[PBEsol (partly with r2SCAN force constants) + T-matrix] 4H-SiC, C-site Ti (TiC), 4H polytype, C(h) site, +1 charge state, 1 unpaired electron, off-site Ti akin to an interstitial adjacent to a vacancy (remark: not checked against measurements; the defect's scattering is probably a little low; a charged defect's resonance can depend on the cell's size; leaves out scattering by the defect's spin or reorientation; from a small supercell, whose images affect the defect strongly): lowest resonant phonon-scattering frequency (sharp or broad, from the scattering phase shifts) = 4.7 THz
[PBEsol ΔSCF on r2SCAN+rVV10 geometries] β-Si₃N₄(0001) (6.0 NH₂/nm², 6.0 NH/nm²), C atom (in a molecule with no bond to the surface; bonded to 2 C and Si) of intact adsorbed SiPh(OMe)3, adsorbed at an areal density of 0.67/nm² (remark: not checked against measurements; less sure, as electrons probably drifted into a level that the hole pulls down): core-level C 1s binding-energy shift (relative to C bonded to 2 C and Si in gaseous SiPh(OMe)3) = -0.77 eV
[binary-encounter-Bethe (BEB) theory on G0W0 levels//ωB97X-D3(BJ)] gaseous TaF2, name: tantalum difluoride (remark: not checked against measurements; a ground state's spin is unsure): total electron-impact ionization cross section at 70 eV = 7.59 Å², total electron-impact ionization cross section at 100 eV = 7.61 Å², total electron-impact ionization cross section at 200 eV = 6.43 Å², total electron-impact ionization cross section at 500 eV = 4.02 Å², total electron-impact ionization cross section at 1000 eV = 2.51 Å²
[r2SCAN-D4/SMD//B3LYP-D4] the aqueous oxidation of the Si-Si bond of Si(SiH3)2F-SiH3 (a cluster model of silicon) by ClO⁻, 3 further explicit waters, etchant at 1 mol/L, multistep oxidation (remark: this method missed its lab check; no saddle was found, so a constrained structure stands in for it): Gibbs energy of the first transition state relative to the separated reactants (Si-O forms, 25 °C) = 35.5 kJ/mol
[PBE0-D3(BJ)//ωB97X-D3(BJ)] gas-phase reaction Ti(CH₃O)I₃ + CH₃OH → Ti(CH₃O)₂I₂ + HI (remark: the same calculation in ωB97M-V missed its lab check on activation energies): activation enthalpy at 298 K (from separated reactants, singlet path) = 4.5 kJ/mol
[rev-vdW-DF2//r2SCAN+rVV10] initially bare ZrN(100) with 9.5 N per nm² removed and 3 F put in place of each, reaction N(surface) + 3 HF(g) → 3 F(surface) + NH3(g), cell area 0.84 nm² (remark: not checked against measurements; a rebuilt layer, which a real surface needn't reach; its electronic state is in doubt): mean reaction energy (from zero up to this coverage) = -3.48 eV, mean reaction energy (from 7.2 per nm² up to this coverage) = -3.37 eV
[harmonic transition-state theory on rev-vdW-DF2] surface reaction AlH(CH₃)I* → Al(CH₃)I* + H* over θ-CuAl₂(101) (Al/Cu termination) (remark: this method missed its lab check on barriers): log10 of the forward rate constant in s⁻¹ (200 °C) = 11.1, log10 of the forward rate constant in s⁻¹ (300 °C) = 11.6, log10 of the forward rate constant in s⁻¹ (400 °C) = 11.9, log10 of the backward rate constant in s⁻¹ (300 °C, per site at unit coverages) = 10.3, log10 of the reaction probability per collision from the gas (300 °C) = 0.0
[r2SCAN] In-Zn-O in the amorphous phase (In:Zn at. ratio 2:1), In atom (bonded to 5 O at 2.06 to 2.15 Å), undefected host, quenched structure no. 7 (remark: such values missed their lab check, which had only other elements; a learned potential made the glass): quadrupole coupling C_Q of ¹¹⁵In = 209 MHz, field-gradient asymmetry η = 0.40